Simulation summary

Formula	Symmetry	Theory	Result
MnHf4N5	I4/m, tetragonal	r2SCAN	modulus of the Mn atomic spin moment with SO coupling 3.94 Bohr magnetons
NH4Te2	I-42m, tetragonal	r²SCAN+rVV10	main component Vzz of the EFG tensor at N 0.19 ×10²¹ V/m²; N quadrupolar asymmetry parameter ηQ 0.00; unsigned quadrupole coupling constant (QCC) of N 0.092 MHz; highest nuclear quadrupole resonance frequency of nitrogen 0.069 MHz; main component Vzz of the EFG tensor at H 3.02 ×10²¹ V/m²; H quadrupolar asymmetry parameter ηQ 0.02
Ba2In4Ga3Sn	P-4m2, tetragonal	r2SCAN	formation energy from the elements -0.5 eV/atom
La3Ru2Pd	P4/mmm	r2SCAN	modulus of rigidity 19.2 GPa; elastic modulus (E) 53.7 GPa; ν 0.40; ρ 8.71 g/cm3; B 86.7 GPa; universal anisotropy 2.0
MgSc2Te4	Fd-3m	r²SCAN+rVV10	mean Bader charge on magnesium atoms 1.61 e; mean Bader charge on scandium atoms 1.72 e; mean Bader charge on tellurium atoms -1.26 e
K2NiCl4	I4/mmm, tetragonal	r²SCAN+U+rVV10	electron effective mass mn* (density of states) 4.4 mₑ; Nc at 300 K 2.3e+20 cm⁻³; energy distance to the next-lowest conduction band with the same spin orientation 0.35 eV; effective mass (holes) 3.1 mₑ; hole DOS mass mdh 3.2 mₑ; Nv at 300 K 1.4e+20 cm⁻³
Fe2Ni5Al	I4/mmm, tetragonal	r2SCAN	plasma frequency ωp 5.04 eV; RMS Fermi velocity 4.16 ×10⁵ m/s; ρ·λ 9.68 ×10⁻¹⁶ Ω m²; lowest free-carrier plasma energy 4.64 eV; largest principal value of ωp 5.23 eV; ρλ product along the best axis 8.54 ×10⁻¹⁶ Ω m²
Y4PBr6	Pbam	r²SCAN+rVV10	theoretical band gap 0.0 eV
Ca4PuH10	R-3m, rhombohedral	r2SCAN	small-sphere absorption in water over the 400–700 nm range 6.2 μm²/μm³; small-sphere absorption in water over the 700–1350 nm range 5.8 μm²/μm³
kingite (Al3(PO4)2F3·7H2O)	-	r²SCAN+rVV10	second-order elastic constant C24 -3.0 GPa; second-order elastic constant C25 -4.0 GPa; second-order elastic constant C26 3.7 GPa; second-order elastic constant C34 -6.2 GPa; second-order elastic constant C35 -15.8 GPa; second-order elastic constant C36 1.6 GPa
NiRu3As4	Pm	r2SCAN	Ni–As nearest-neighbor distance 2.39 Å; Ru–As nearest-neighbor distance 2.40 Å
Y12InGa7	I4/mcm, tetragonal	r2SCAN	cell volume per atom 26 A^3/atom
CuZnF4	I-4, tetragonal	r2SCAN	mh (∥ ab) 20 mₑ; mh* along c 32 mₑ
LiCr3Cl8	R-3m, rhombohedral	r²SCAN+U+rVV10	Js 0.50 T; spin polarization at EF 100 %
La4SnSiTe2	P2/m, monoclinic	r²SCAN+rVV10	occupation n_5d per La atom 2.0; occupied La 5d band center relative to the Fermi level -1.92 eV; occupation n_4f per La atom 0.1; occupied La 4f band center relative to the Fermi level -1.26 eV; occupation n_5s per Sn atom 1.3; occupied Sn 5s band center relative to the Fermi level -6.35 eV
Sc4PdC2	Cmcm, orthorhombic	r2SCAN	main component Vzz of the EFG tensor at C 0.50 ×10²¹ V/m²; C quadrupolar asymmetry parameter ηQ 0.66